Simulation summary

InGa2SbAs2 (Cm); PET-OMAD-S (machine-learned potential) (remark: without LO-TO splitting); highest zone-center phonon: 250 cm-1